{"compound": "bare TiN(100) surface", "system": "reaction MoO2(acac)2 → C10H13MoO6* + H* (by C-H scission, on the surface's metal atoms; MoO2(acac)2 = bis(acetylacetonato)dioxomolybdenum), lateral cell area 1.78 nm², under 10 Pa of gas", "method": "transition-state theory on optB88-vdW//r2SCAN+rVV10", "remark": "r2SCAN+rVV10 missed its lab check on sticking probabilities; assumes that the H is carried off; crowded by its periodic images; the adsorbed molecule has a nearly broken bond; with estimated vibrations", "log10 of the net rate per site in s⁻¹, ignoring competing reactions (150 °C)": -0.3, "log10 of the net rate per site in s⁻¹, ignoring competing reactions (250 °C)": 2.1, "log10 of the net rate per site in s⁻¹, ignoring competing reactions (350 °C)": 3.5, "log10 of the net rate per site in s⁻¹, ignoring competing reactions (450 °C)": 4.0}
{"compound": "bare (0001) face of ruthenium", "system": "reaction CH3O3S* → CH3O2S* + O* at a full inhibitor layer of methanesulfonic acid (bound by MeSO3H → CH3SO3* + ½ H2; 5.7 per nm²), 1.57 nm² surface unit cell", "method": "transition-state theory on optB88-vdW//r2SCAN+rVV10", "remark": "r2SCAN+rVV10 missed its lab check on layers' densities and losses; faster ways of decomposing weren't searched; the product can fall back, so it assumes a further step that takes 1 s; the products may lie far above their lowest places; with estimated vibrations", "log10 of the net rate per site in s⁻¹, ignoring competing reactions (150 °C)": -10.2, "log10 of the net rate per site in s⁻¹, ignoring competing reactions (250 °C)": -8.0, "log10 of the net rate per site in s⁻¹, ignoring competing reactions (350 °C)": -6.4, "log10 of the net rate per site in s⁻¹, ignoring competing reactions (450 °C)": -5.3}